Computed values

Within transition-state theory on HSE06-D3(BJ)//r2SCAN+rVV10, the reaction SiH2* → SiH* + H* (decomposition of an adsorbed fragment; the group's H moves to a surface Si atom that is two bonds from its site) bridging the two atoms of one dimer (Si and Si) on otherwise clean Si(001)-2×1 (2.36 nm² cell) (remark: r2SCAN+rVV10 missed its lab check on barriers; the path was followed in a higher electronic state) is found to have a log10 of the rate constant of crossing the barrier in s⁻¹ (400 °C) of 4.4, a log10 of the rate constant of crossing the barrier in s⁻¹ (600 °C) of 6.4, a log10 of the rate constant of crossing the barrier in s⁻¹ (800 °C) of 7.7 and a log10 of the rate constant of crossing the barrier in s⁻¹ (1000 °C) of 8.5.

O in place of one Ti atom 3.8 Å below the Si/Ti-terminated Ti5Si3(0001) surface (O relaxes off the site) was studied in r2SCAN+rVV10 on rescaled rev-vdW-DF2 geometries (remark: the same calculation in rev-vdW-DF2 missed its lab check on pure metals; the slab may have a lower magnetic state), where its substitution energy (O taken from gaseous H2O minus H2, Ti returned to solid Ti) equals 2.72 eV.

Within rev-vdW-DF2//r2SCAN+rVV10, the reaction Ru(tmm)(CO)3 → Ru(tmm)(CO)2* + CO (Ru(tmm)(CO)3 = tricarbonyl(trimethylenemethane)ruthenium) at a full inhibitor layer of aniline (bound by aniline → C6H6N* + H*; 1.4 per nm²) on dehydrated amorphous SiO2 with 1.4 free OH groups per nm² and strained, exposed Si atoms (1.45 nm² cell) (remark: not checked against measurements; one patch of a glass that a learned potential made; the slab has a lower form) is found to have a reaction energy (from the separated reactants to the adsorbed products) of 0.76 eV and a reaction energy (from the separated reactants to the separated products) of 0.85 eV.

The reaction [C2H5S]* + HfCp(NMe2)3 → NMe2* + [C2H5S]Hf(C5H5)(NMe2)2 (HfCp(NMe2)3 = (cyclopentadienyl)tris(dimethylamido)hafnium) at a full inhibitor layer of ethanethiol (bound by EtSH + OH* → C2H5S* + H2O; 3.3 per nm²), less one molecule per cell, on amorphous HfO2 with 6.7 OH per nm² (1.19 nm² cell) was studied in rev-vdW-DF2//r2SCAN+rVV10 (remark: not checked against measurements; one patch of a glass that a learned potential made), where its reaction energy (from the separated reactants to the adsorbed products) equals -0.76 eV.